Simulation summary

Calculations on Sr4Te3 (R-3m, No. 166) with GAM yield an arithmetic mean of the Voigt and Reuss shear moduli of 14.09 GPa, a Hill-averaged Young's modulus of 35.31 GPa, an elastic tensor component C11 of 42.16 GPa, an elastic tensor component C12 of 14.48 GPa, an elastic tensor component C13 of 13.95 GPa and an elastic tensor component C33 of 45.39 GPa. With DFT (r2SCAN), we obtain for ordered HgS0.5Te0.5 (I-42d, No. 122) an arithmetic mean of the Voigt and Reuss shear moduli of 14.07 GPa, a Hill-averaged Young's modulus of 38.45 GPa, an elastic tensor component C11 of 58.60 GPa, an elastic tensor component C12 of 42.47 GPa, an elastic tensor component C13 of 43.01 GPa and an elastic tensor component C33 of 58.48 GPa. Calculations on SrN6 (Fddd, No. 70) with DFT (r2SCAN) yield an arithmetic mean of the Voigt and Reuss shear moduli of 19.03 GPa, a Hill-averaged Young's modulus of 49.74 GPa, a VRH Poisson's ratio of 0.307, a polycrystalline longitudinal sound velocity of 4.999 km/s and a S-wave velocity of the polycrystalline material of 2.638 km/s. With MACE-MPA-0 (machine-learned potential), we obtain for CoRu8 (I4/mmm) an arithmetic mean of the Voigt and Reuss shear moduli of 194.3 GPa, a Hill-averaged Young's modulus of 479.7 GPa, an elastic tensor component C11 of 586.6 GPa, an elastic tensor component C12 of 108.2 GPa, an elastic tensor component C13 of 209.2 GPa and an elastic tensor component C33 of 481.9 GPa. With DFT-PBEsol, we obtain for LuCaNaF6 (P3, No. 143) an arithmetic mean of the Voigt and Reuss shear moduli of 47.87 GPa, a Hill-averaged Young's modulus of 121.7 GPa, an elastic tensor component C11 of 147.7 GPa, an elastic tensor component C12 of 54.96 GPa and an elastic tensor component C13 of 59.50 GPa. With PET-OMat-S (machine-learned potential), we obtain for LaYAl2 (Amm2) an arithmetic mean of the Voigt and Reuss shear moduli of 28.50 GPa, a Hill-averaged Young's modulus of 71.72 GPa, a ΔE relative to P4/mmm of 21.84 meV atom⁻¹, a VRH Poisson's ratio of 0.258, a polycrystalline longitudinal sound velocity of 4.468 km/s and a S-wave velocity of the polycrystalline material of 2.551 km/s. With MACE-MPA-0 (machine-learned potential), we obtain for Fe2Ca2Ge2N (C2/m, No. 12) an arithmetic mean of the Voigt and Reuss shear moduli of 38.86 GPa, a Hill-averaged Young's modulus of 96.61 GPa, a VRH Poisson's ratio of 0.243, a polycrystalline longitudinal sound velocity of 4.783 km/s, a S-wave velocity of the polycrystalline material of 2.787 km/s and a Debye temperature ΘD from the average sound velocity of 360.4 K. With MACE-MPA-0 (machine-learned potential), we obtain for Pb6MoW3O18 (R3) an arithmetic mean of the Voigt and Reuss shear moduli of 6.22 GPa, a Hill-averaged Young's modulus of 17.73 GPa, an elastic tensor component C11 of 65.85 GPa, an elastic tensor component C12 of 46.23 GPa, an elastic tensor component C13 of 23.34 GPa and an elastic tensor component C33 of 53.08 GPa. With PET-OMat-S (machine-learned potential), we obtain for NiIr3 (P4/mmm, No. 123) an arithmetic mean of the Voigt and Reuss shear moduli of 168.7 GPa, a Hill-averaged Young's modulus of 424.7 GPa, an elastic tensor component C11 of 546.9 GPa, an elastic tensor component C12 of 155.2 GPa, an elastic tensor component C13 of 212.4 GPa and an elastic tensor component C33 of 402.8 GPa. With MACE-MPA-0 (machine-learned potential), we obtain for Rb2Sb2OSe3 (P1, No. 1) an arithmetic mean of the Voigt and Reuss shear moduli of 4.49 GPa, a Hill-averaged Young's modulus of 11.76 GPa, a VRH Poisson's ratio of 0.309, a polycrystalline longitudinal sound velocity of 2.060 km/s, a S-wave velocity of the polycrystalline material of 1.082 km/s and a Debye temperature ΘD from the average sound velocity of 109.0 K. Calculations on Pd3NiCo2 (P3m1, No. 156) with MACE-MPA-0 (machine-learned potential) yield an arithmetic mean of the Voigt and Reuss shear moduli of 65.21 GPa, a Hill-averaged Young's modulus of 173.0 GPa, an elastic tensor component C11 of 268.9 GPa, an elastic tensor component C12 of 141.2 GPa, an elastic tensor component C13 of 98.43 GPa and an elastic tensor component C33 of 285.5 GPa. With SevenNet-0+D3(BJ) (machine-learned potential), we obtain for KSbI4 (C2/m, No. 12) an arithmetic mean of the Voigt and Reuss shear moduli of 5.51 GPa, a Hill-averaged Young's modulus of 14.41 GPa and a VRH Poisson's ratio of 0.308.